Au₇Al (Fm3̄m) was studied in HSE06 hybrid DFT, where its formation energy per atom equals -0.10 eV atom⁻¹.